RuPt2 (Cmcm) was studied in DFT-r2SCAN, where its dNN(Ru–Ru) equals 2.67 Å, its minimum Ru–Pt interatomic distance equals 2.69 Å and its dNN(Pt–Pt) equals 2.71 Å.

Within DFT-r2SCAN, SrIrAl2 (R3m) is found to have a minimum Ir–Al interatomic distance of 2.51 Å and a minimum Sr–Ir interatomic distance of 3.13 Å.

Sc3RuC3 (Cmcm) was studied in DFT-r2SCAN, where its minimum Ru–C interatomic distance equals 1.90 Å and its minimum Sc–C interatomic distance equals 2.21 Å.

Within DFT-r2SCAN, Y5AlGe5 (Cmcm) is found to have a dNN(Ge–Ge) of 2.63 Å, a minimum Al–Ge interatomic distance of 2.70 Å and a minimum Y–Ge interatomic distance of 2.93 Å.

CuInVO5 (P21/c) was studied in r2SCAN+U, where its minimum V–O interatomic distance equals 1.65 Å, its minimum Cu–O interatomic distance equals 1.93 Å and its minimum In–O interatomic distance equals 2.12 Å.

Mn3Pd4Cu (Fmmm) was studied in DFT-r2SCAN, where its minimum Mn–Pd interatomic distance equals 2.66 Å and its minimum Pd–Cu interatomic distance equals 2.68 Å.

Within DFT-r2SCAN, BaGeO2S (Cmcm) is found to have a minimum Ge–O interatomic distance of 1.87 Å, a minimum Ge–S interatomic distance of 2.22 Å and a minimum Ba–O interatomic distance of 2.85 Å.

Ca4Ni3Cu (Pmm2) was studied in DFT-r2SCAN, where its dNN(Ni–Ni) equals 2.25 Å, its minimum Ni–Cu interatomic distance equals 2.33 Å, its minimum Ca–Ni interatomic distance equals 2.84 Å and its minimum Ca–Cu interatomic distance equals 2.98 Å.

Within DFT-r2SCAN, Am2BrF4 (R-3m) is found to have a minimum Am–F interatomic distance of 2.40 Å and a minimum Br–F interatomic distance of 3.28 Å.

Ba2CaPd2 (Immm) was studied in DFT-r2SCAN, where its dNN(Pd–Pd) equals 2.89 Å, its minimum Ca–Pd interatomic distance equals 3.02 Å and its minimum Ba–Pd interatomic distance equals 3.27 Å.

Within DFT-r2SCAN, Y3MgN (Pmmm) is found to have a minimum Y–N interatomic distance of 2.41 Å and a minimum Y–Mg interatomic distance of 3.50 Å.

Within DFT-r2SCAN, Ti2Co4Al3 (P-3m1) is found to have a dNN(Co–Co) of 2.39 Å, a minimum Co–Al interatomic distance of 2.43 Å and a minimum Ti–Co interatomic distance of 2.46 Å.

Fe2Pd5Zn (Pbam) was studied in DFT-r2SCAN, where its minimum Pd–Zn interatomic distance equals 2.56 Å and its minimum Fe–Pd interatomic distance equals 2.63 Å.

Within DFT-r2SCAN, NaB12CP (Ima2) is found to have a minimum B–C interatomic distance of 1.67 Å, a dNN(B–B) of 1.71 Å, a minimum C–P interatomic distance of 1.88 Å and a minimum Na–B interatomic distance of 2.58 Å.

Ba2PdSbO6 (Fm-3m) was studied in DFT-r2SCAN, where its minimum Sb–O interatomic distance equals 2.01 Å, its minimum Pd–O interatomic distance equals 2.09 Å and its minimum Ba–O interatomic distance equals 2.90 Å.

Within r2SCAN+rVV10, C17H16Cl3N3O (P-1) is found to have a minimum H–N interatomic distance of 1.02 Å, a minimum C–H interatomic distance of 1.08 Å, a minimum O–N interatomic distance of 1.29 Å, a minimum C–N interatomic distance of 1.30 Å, a dNN(C–C) of 1.38 Å and a minimum C–Cl interatomic distance of 1.74 Å.

Within r2SCAN+rVV10, Sr2BiSbS5 (Cmc2_1) is found to have a minimum Sb–S interatomic distance of 2.56 Å, a minimum Bi–S interatomic distance of 2.70 Å and a minimum Sr–S interatomic distance of 3.00 Å.

Within r2SCAN+U+rVV10, molybdenum tetrafluoride (MoF4) (P1) is found to have a minimum Mo–F interatomic distance of 1.85 Å.

VZn8 (I4/mmm) was studied in DFT-r2SCAN, where its dNN(Zn–Zn) equals 2.64 Å and its minimum V–Zn interatomic distance equals 2.73 Å.

Cs2Mn(SO4)F3 (P2_1/c) was studied in r2SCAN+U, where its minimum S–O interatomic distance equals 1.46 Å, its minimum Mn–F interatomic distance equals 1.83 Å and its minimum Cs–F interatomic distance equals 2.97 Å.

BaCa5Au6 (P2/m) was studied in DFT-r2SCAN, where its minimum Ca–Au interatomic distance equals 3.04 Å and its minimum Ba–Au interatomic distance equals 3.29 Å.

K2AuAs (Cmcm) was studied in r2SCAN+rVV10, where its minimum Au–As interatomic distance equals 2.50 Å and its minimum K–As interatomic distance equals 3.33 Å.

Within DFT-r2SCAN, Ta3GeN (Cmcm) is found to have a minimum Ta–N interatomic distance of 2.11 Å and a minimum Ta–Ge interatomic distance of 2.63 Å.

Within DFT-r2SCAN, Ba2Sr7Ca3 (P2/m) is found to have a minimum Sr–Ca interatomic distance of 4.00 Å, a dNN(Sr–Sr) of 4.03 Å, a dNN(Ba–Ba) of 4.20 Å and a dNN(Ca–Ca) of 4.20 Å.